Simulation summary

Ce2N3Na in Immm, no. 71 by r2SCAN meta-GGA → heat of formation -1.3 eV/atom
B12F12K2 in C2/c, no. 15 by r2SCAN meta-GGA → heat of formation -2.0 eV/atom
In4MgSc5 in Pmmm, no. 47 by r2SCAN meta-GGA → heat of formation -0.5 eV/atom
AsLi4S8Y3 in R-3m, no. 166 by r2SCAN meta-GGA → heat of formation -1.7 eV/atom